Calculated properties

- trigonal TaMo3N4 [P-3m1], (10-10)-oriented surface, 9.9 Å film: r2SCAN N(E) within ~0.2 eV of EF 0.470 states/eV per atom
- rhombohedral CoAg [R-3m], (10-10)-oriented surface, 4.7 Å film: LDA net magnetization 0.9 μB/atom
- trigonal ordered HfSe0.75Te1.25 [P3m1]: PBE+D3(BJ) lattice parameter along the a axis 3.810 Å, c-axis length 25.78 Å
- rhombohedral Sb [R-3m], (0001)-oriented surface, 14.7 Å film: rSCAN (remark: doubtful) work function φ 4.4 eV [experimental value: Sb (R-3m): work function = 4.56 eV (mean of literature values, surface cleanliness less certain)]
- TaPtS4, two-dimensional structure: r2SCAN (remark: doubtful) N(E) within ~0.4 eV of EF 0.445 states/eV per atom
- PbMgO2 [P4/nmm], (100) surface, 9.6 Å film: PBE mean nearest-neighbour (NN) spacing 2.103 Å, distance between the top and bottom atomic planes of the slab 9.099 Å, shortest interatomic contact 1.893 Å
- trigonal ordered PtS0.5SeTe0.5 [P3m1]: MS2 N(E) within ~0.2 eV of EF 0.223 states/eV per atom
- 1T-PtTe2: PBEsol N(E) within ~0.2 eV of EF 0.431 states/eV per atom